Computed values

| compound | system | method | remark | result |
|---|---|---|---|---|
| Pca2₁ ZrO₂ | film orientation (101), biaxial strain -2%, domain state: single, tensor axes: 1 = long axis, 3 = P direction from the fluorite reference | LDA | not checked against measurements | stiffness tensor element c11 440 GPa; stiffness tensor element c22 378 GPa; stiffness tensor element c33 367 GPa; stiffness tensor element c23 134 GPa; stiffness tensor element c13 145 GPa; stiffness tensor element c12 198 GPa |
| hcp Ru (11-21)[1-100] symmetric tilt grain boundary containing Mo | substitutional at the most open Ru site, one solute per 0.84 nm² | r²SCAN | this method missed its lab check | impurity segregation energy with respect to the substitutional position in bulk Ru (negative = attractive) -0.19 eV |